When MgMoO4·H2O in P-1 is calculated with r2SCAN meta-GGA, the oxidation potential vs. Mg metal is 3.39 V, the cathodic limit vs. Mg is 1.81 V, the theoretical Mg capacity of the first oxidation plateau is 265 mAh/g, the Mg capacity of the first reduction step is 133 mAh/g and the width of the electrochemical stability window vs. Mg is 1.58 V.
We ran r2SCAN meta-GGA on Ba2MgMoO6 in Fm-3m and found that its oxidation potential vs. Mg metal is 3.04 V, its cathodic limit vs. Mg is 0.98 V, its theoretical Mg capacity of the first oxidation plateau is 109 mAh/g, its Mg capacity of the first reduction step is 328 mAh/g and its width of the electrochemical stability window vs. Mg is 2.06 V.